Simulation summary

* a-InGaZnO4 at a low density of 5.53 g/cm³, O atom (bonded to 1 Ga and 2 Zn at 1.82 to 1.98 Å), sample 7, generated by quenching, no defect introduced: DFT-r2SCAN (remark: such values missed their lab check; a learned potential made the glass) nuclear quadrupole coupling constant C_Q of ¹⁷O 5.61 MHz, quadrupole asymmetry parameter η 0.18